Calculated properties

We ran collision theory for hard spheres 5 Å across on the gas-phase oxidative addition Rh(MeCp) + HCl → RhH(MeCp)Cl (remark: not checked against measurements; no saddle was found, and the real rate may be far lower; needs a change of spin, so may be far slower; may be far slower at low pressure) and found that its log10 k (upper bound, k in cm³ molecule⁻¹ s⁻¹, singlet path, high-pressure limit, 100 °C) is -9.4, its log10 k (upper bound, k in cm³ molecule⁻¹ s⁻¹, singlet path, high-pressure limit, 200 °C) is -9.3, its log10 k (upper bound, k in cm³ molecule⁻¹ s⁻¹, singlet path, high-pressure limit, 300 °C) is -9.3 and its log10 k (upper bound, k in cm³ molecule⁻¹ s⁻¹, singlet path, high-pressure limit, 400 °C) is -9.3. When the bimolecular gas-phase abstraction step SiCl3 + WOCl4 → SiCl4 + WOCl3 is calculated with collision theory for hard spheres 5 Å across (remark: not checked against measurements; no saddle was found, and the real rate may be far lower; one step's saddle wasn't found in DFT), the upper limit to log₁₀ k at 100 °C (high-pressure limit, k in cm³ molecule⁻¹ s⁻¹) is -9.6, the upper limit to log₁₀ k at 200 °C (high-pressure limit, k in cm³ molecule⁻¹ s⁻¹) is -9.6, the upper limit to log₁₀ k at 300 °C (high-pressure limit, k in cm³ molecule⁻¹ s⁻¹) is -9.6 and the upper limit to log₁₀ k at 400 °C (high-pressure limit, k in cm³ molecule⁻¹ s⁻¹) is -9.5. We ran collision-limit rate theory on ωB97M-V//ωB97X-D3(BJ) on the exchange reaction TaF5(g) + AlCl3(g) → TaClF4(g) + AlCl2F(g) (remark: not checked against measurements; no saddle was found, and the real rate may be far lower; the pair may be trapped as a complex) and found that its upper limit to log₁₀ k at 100 °C (high-pressure limit, k in cm³ molecule⁻¹ s⁻¹) is -10.1, its upper limit to log₁₀ k at 200 °C (high-pressure limit, k in cm³ molecule⁻¹ s⁻¹) is -9.9, its upper limit to log₁₀ k at 300 °C (high-pressure limit, k in cm³ molecule⁻¹ s⁻¹) is -9.8 and its upper limit to log₁₀ k at 400 °C (high-pressure limit, k in cm³ molecule⁻¹ s⁻¹) is -9.7. When the gas-phase ligand exchange NbI5 + AlCl3 → NbClI4 + AlCl2I is calculated with collision-limit rate theory on PW6B95-D3(BJ)//ωB97X-D3(BJ) (remark: not checked against measurements; no saddle was found, and the real rate may be far lower), the upper limit to log₁₀ k at 100 °C (high-pressure limit, k in cm³ molecule⁻¹ s⁻¹) is -10.1, the upper limit to log₁₀ k at 200 °C (high-pressure limit, k in cm³ molecule⁻¹ s⁻¹) is -9.9, the upper limit to log₁₀ k at 300 °C (high-pressure limit, k in cm³ molecule⁻¹ s⁻¹) is -9.8 and the upper limit to log₁₀ k at 400 °C (high-pressure limit, k in cm³ molecule⁻¹ s⁻¹) is -9.7. When the exchange reaction Zn(CH3)2(g) + AlH3(g) → ZnH(CH3)(g) + AlH2(CH3)(g) is calculated with collision-limit rate theory on CCSD(T)//ωB97X-D3(BJ) (remark: not checked against measurements; no saddle was found, and the real rate may be far lower), the upper limit to log₁₀ k at 100 °C (high-pressure limit, k in cm³ molecule⁻¹ s⁻¹) is -9.3, the upper limit to log₁₀ k at 200 °C (high-pressure limit, k in cm³ molecule⁻¹ s⁻¹) is -9.3, the upper limit to log₁₀ k at 300 °C (high-pressure limit, k in cm³ molecule⁻¹ s⁻¹) is -9.3 and the upper limit to log₁₀ k at 400 °C (high-pressure limit, k in cm³ molecule⁻¹ s⁻¹) is -9.2. We ran collision-limit rate theory on PW6B95-D3(BJ)//ωB97X-D3(BJ) on the BCl2 + HCl abstraction channel of the gas-phase H + BCl3 reaction (remark: no saddle was found, and the real rate may be far lower) and found that its upper limit to log₁₀ k at 100 °C (high-pressure limit, k in cm³ molecule⁻¹ s⁻¹) is -15.7, its upper limit to log₁₀ k at 200 °C (high-pressure limit, k in cm³ molecule⁻¹ s⁻¹) is -13.8, its upper limit to log₁₀ k at 300 °C (high-pressure limit, k in cm³ molecule⁻¹ s⁻¹) is -12.5 and its upper limit to log₁₀ k at 400 °C (high-pressure limit, k in cm³ molecule⁻¹ s⁻¹) is -11.7. We ran collision-limit rate theory on PBE0-D3(BJ)//ωB97X-D3(BJ) on the gas-phase formation of Zn(NH2NH)Cl and HCl from ZnCl2 and N2H4 by protonolysis (remark: the same calculation in ωB97M-V missed its lab check on rates; no saddle was found, and the real rate may be far lower) and found that its upper limit to log₁₀ k at 100 °C (high-pressure limit, k in cm³ molecule⁻¹ s⁻¹) is -24.2, its upper limit to log₁₀ k at 200 °C (high-pressure limit, k in cm³ molecule⁻¹ s⁻¹) is -20.9, its upper limit to log₁₀ k at 300 °C (high-pressure limit, k in cm³ molecule⁻¹ s⁻¹) is -18.6 and its upper limit to log₁₀ k at 400 °C (high-pressure limit, k in cm³ molecule⁻¹ s⁻¹) is -17.1. We ran collision-limit rate theory on CCSD(T)//ωB97X-D3(BJ) on the exchange reaction RhCl(PF3)2(g) + BH3(g) → RhH(PF3)2(g) + BH2Cl(g) (remark: not checked against measurements; no saddle was found, and the real rate may be far lower; the pair may be trapped as a complex) and found that its upper limit to log₁₀ k at 100 °C (high-pressure limit, k in cm³ molecule⁻¹ s⁻¹) is -9.4, its upper limit to log₁₀ k at 200 °C (high-pressure limit, k in cm³ molecule⁻¹ s⁻¹) is -9.3, its upper limit to log₁₀ k at 300 °C (high-pressure limit, k in cm³ molecule⁻¹ s⁻¹) is -9.2 and its upper limit to log₁₀ k at 400 °C (high-pressure limit, k in cm³ molecule⁻¹ s⁻¹) is -9.2. We ran collision-limit rate theory on ωB97M-V//ωB97X-D3(BJ) on the gas-phase ligand exchange Ni(CH2CHCH2)Cp + Al(CH3)3 → Ni(CH3)Cp + Al(CH2CHCH2)(CH3)2 (remark: not checked against measurements; no saddle was found, and the real rate may be far lower; needs a change of spin, so may be far slower) and found that its log10 of the upper limit to the high-pressure rate constant (cm³ molecule⁻¹ s⁻¹) for the triplet pathway at 100 °C is -20.9, its log10 of the upper limit to the high-pressure rate constant (cm³ molecule⁻¹ s⁻¹) for the triplet pathway at 200 °C is -18.0, its log10 of the upper limit to the high-pressure rate constant (cm³ molecule⁻¹ s⁻¹) for the triplet pathway at 300 °C is -16.0 and its log10 of the upper limit to the high-pressure rate constant (cm³ molecule⁻¹ s⁻¹) for the triplet pathway at 400 °C is -14.7. When the gas-phase ligand substitution of InCl3 with SiH3N(CH3)2, giving In(N(CH3)2)Cl2 and releasing SiH3Cl is calculated with collision-limit rate theory on ωB97M-V//ωB97X-D3(BJ) (remark: not checked against measurements; no saddle was found, and the real rate may be far lower; the pair may be trapped as a complex), the upper limit to log₁₀ k at 100 °C (high-pressure limit, k in cm³ molecule⁻¹ s⁻¹) is -16.5, the upper limit to log₁₀ k at 200 °C (high-pressure limit, k in cm³ molecule⁻¹ s⁻¹) is -15.1, the upper limit to log₁₀ k at 300 °C (high-pressure limit, k in cm³ molecule⁻¹ s⁻¹) is -14.2 and the upper limit to log₁₀ k at 400 °C (high-pressure limit, k in cm³ molecule⁻¹ s⁻¹) is -13.5. We ran collision theory for hard spheres 5 Å across on the reaction Ir(acac) + HI → IrH(acac)I in the gas phase (acac: acetylacetonate) (remark: not checked against measurements; no saddle was found, and the real rate may be far lower; may be far slower at low pressure) and found that its upper limit to log₁₀ k at 100 °C (high-pressure limit, k in cm³ molecule⁻¹ s⁻¹) is -9.6, its upper limit to log₁₀ k at 200 °C (high-pressure limit, k in cm³ molecule⁻¹ s⁻¹) is -9.6, its upper limit to log₁₀ k at 300 °C (high-pressure limit, k in cm³ molecule⁻¹ s⁻¹) is -9.5 and its upper limit to log₁₀ k at 400 °C (high-pressure limit, k in cm³ molecule⁻¹ s⁻¹) is -9.5. We ran collision-limit rate theory on PBE0-D3(BJ)//ωB97X-D3(BJ) on the gas-phase ligand substitution of HfF4 with SiH3N(CH3)2, giving Hf(N(CH3)2)F3 and releasing SiH3F (remark: not checked against measurements; no saddle was found, and the real rate may be far lower; a second search found a slower path, over a saddle) and found that its upper limit to log₁₀ k at 100 °C (high-pressure limit, k in cm³ molecule⁻¹ s⁻¹) is -12.7, its upper limit to log₁₀ k at 200 °C (high-pressure limit, k in cm³ molecule⁻¹ s⁻¹) is -12.0, its upper limit to log₁₀ k at 300 °C (high-pressure limit, k in cm³ molecule⁻¹ s⁻¹) is -11.5 and its upper limit to log₁₀ k at 400 °C (high-pressure limit, k in cm³ molecule⁻¹ s⁻¹) is -11.2. When the gas-phase formation of Hf(CH3O)F3 and HF from HfF4 and CH3OH by protonolysis is calculated with collision-limit rate theory on PBE0-D3(BJ)//ωB97X-D3(BJ) (remark: the same calculation in ωB97M-V missed its lab check on rates; no saddle was found, and the real rate may be far lower), the upper limit to log₁₀ k at 100 °C (high-pressure limit, k in cm³ molecule⁻¹ s⁻¹) is -13.6, the upper limit to log₁₀ k at 200 °C (high-pressure limit, k in cm³ molecule⁻¹ s⁻¹) is -12.8, the upper limit to log₁₀ k at 300 °C (high-pressure limit, k in cm³ molecule⁻¹ s⁻¹) is -12.2 and the upper limit to log₁₀ k at 400 °C (high-pressure limit, k in cm³ molecule⁻¹ s⁻¹) is -11.8. When the protonolysis reaction AlCl3 + CH3CH(CH3)OH → Al(CH3CH(CH3)O)Cl2 + HCl in the gas phase is calculated with collision-limit rate theory on PW6B95-D3(BJ)//ωB97X-D3(BJ) (remark: the same calculation in ωB97M-V missed its lab check on rates; no saddle was found, and the real rate may be far lower; the pair may be trapped as a complex), the upper limit to log₁₀ k at 100 °C (high-pressure limit, k in cm³ molecule⁻¹ s⁻¹) is -12.5, the upper limit to log₁₀ k at 200 °C (high-pressure limit, k in cm³ molecule⁻¹ s⁻¹) is -12.1, the upper limit to log₁₀ k at 300 °C (high-pressure limit, k in cm³ molecule⁻¹ s⁻¹) is -11.9 and the upper limit to log₁₀ k at 400 °C (high-pressure limit, k in cm³ molecule⁻¹ s⁻¹) is -11.8. We ran collision-limit rate theory on ωB97M-V//ωB97X-D3(BJ) on the gas-phase ligand exchange Ti(N(CH3)2)2Cl2 + AlH3 → TiH(N(CH3)2)Cl2 + AlH2(N(CH3)2) (remark: not checked against measurements; no saddle was found, and the real rate may be far lower; the pair may be trapped as a complex) and found that its upper limit to log₁₀ k at 100 °C (high-pressure limit, k in cm³ molecule⁻¹ s⁻¹) is -11.3, its upper limit to log₁₀ k at 200 °C (high-pressure limit, k in cm³ molecule⁻¹ s⁻¹) is -10.6, its upper limit to log₁₀ k at 300 °C (high-pressure limit, k in cm³ molecule⁻¹ s⁻¹) is -10.1 and its upper limit to log₁₀ k at 400 °C (high-pressure limit, k in cm³ molecule⁻¹ s⁻¹) is -9.8. We ran collision-limit rate theory on r²SCAN-D4//ωB97X-D3(BJ) on the exchange reaction MoI4(g) + Al(CH3)2Cl(g) → MoClI3(g) + Al(CH3)2I(g) (remark: not checked against measurements; no saddle was found, and the real rate may be far lower) and found that its upper limit to log₁₀ k at 100 °C (high-pressure limit, k in cm³ molecule⁻¹ s⁻¹) is -11.7, its upper limit to log₁₀ k at 200 °C (high-pressure limit, k in cm³ molecule⁻¹ s⁻¹) is -11.0, its upper limit to log₁₀ k at 300 °C (high-pressure limit, k in cm³ molecule⁻¹ s⁻¹) is -10.6 and its upper limit to log₁₀ k at 400 °C (high-pressure limit, k in cm³ molecule⁻¹ s⁻¹) is -10.3.